When Sr substituting for Zr next to N substituting for O in baddeleyite (ZrO2) is calculated with HSE06 (remark: N_O–Sr_Zr(+5) may not be converged), the net spin moment (charge +5) is 0 μB.
We ran r²SCAN on the 197Au Mössbauer spectrum of V4Pt5Au (space group P4/mmm) and found that its quadrupole splitting (Au) is 1.05 mm/s, its field gradient Vzz (Au) is 9.85 ×10²¹ V/m² and its field gradient's asymmetry (Au) is 0.00.
We ran r²SCAN on Sc3MnCo2 (space group P4/mmm) and found that its states at the Fermi level is 0.42 per eV per atom.
When a neutral Ti vacancy in TiSnO4 (space group Cm) (site 2a at 0 0 0, Ti-rich) is calculated with r²SCAN, the unrelaxed formation energy is 17.32 eV and the change of net moment is 2 μB.
We ran r²SCAN+U on MnPtGeO6 (space group P-31c) and found that its elastic constant (C12) is 117 GPa, its elastic constant (C13) is 112 GPa, its elastic constant (C33) is 242 GPa and its elastic constant (C15) is -23.2 GPa.
When the 197Au Mössbauer spectrum of Sr8CuAu2 (space group C2/m) is calculated with r²SCAN, the quadrupole splitting (Au) is -1.10 mm/s, the field gradient Vzz (Au) is -10.3 ×10²¹ V/m² and the field gradient's asymmetry (Au) is 0.25.
When a N interstitial in Sr2TaN3 (space group C2/c) is calculated with r²SCAN with HSE06 band edges, the transition level above valence band (+3/+2) is 0.26 eV, the transition level below conduction band (+3/+2) is 3.26 eV, the transition level above valence band (+2/+1) is 0.26 eV and the transition level below conduction band (+2/+1) is 3.25 eV.
We ran r²SCAN+rVV10 on Sr2Cu (space group Pnma) and found that its states at the Fermi level per eV per atom of its element (Sr 4d) is 0.58 and its states at the Fermi level per eV per atom of its element (Cu 3d) is 0.038.
When antisite Cu on the Nb sublattice in CuNbO3 (space group C2/m) (site 4h at 0 0.2 0.5, in the growth that favours it most) is calculated with r²SCAN with HSE06 band edges, the formation energy with Fermi level at valence band top (charge -3) is 4.49 eV and the formation energy with Fermi level at valence band top (charge -4) is 6.89 eV.
We ran r²SCAN+rVV10 shifted to the HSE06 gap on C2N3S3 (space group P21/c) and found that its refractive index at 589 nm is 1.72.
When conduction electrons in Ba3Sr2Si2N6 (space group C2/c) is calculated with r²SCAN with spin–orbit coupling, the highest power factor over relaxation time (600 K) is 7.4 ×10¹⁰ W/(m K² s) and the highest power factor over relaxation time (900 K) is 13 ×10¹⁰ W/(m K² s).
We ran HSE06 on a Bi interstitial in antiperovskite Ca3BiN (space group Pm-3m) and found that its transition level above valence band (0/-1) is 0.07 eV and its transition level below conduction band (0/-1) is 0.98 eV.
We ran r²SCAN on Pd4Pt3Cu2 (space group C2/m) and found that its field gradient's asymmetry (Cu) is 0.11.
When Sb substituting for Sn in Al2Sn(BO3)2F2 (space group I41/amd) is calculated with r²SCAN with HSE06 band edges (remark: further charges may be stable), the transition level below conduction band (-2/-3) is 0.39 eV.
When C3H5Cl3MnN2 (space group C2/c) is calculated with r²SCAN+rVV10, the Curie Weiss temperature is -14 K.
When V3NiIr2 (space group Cmmm) is calculated with r²SCAN with spin–orbit coupling, the magnetic anisotropy constant is 0.22 MJ/m³ and the magnetic anisotropy energy is 0.053 meV per magnetic atom.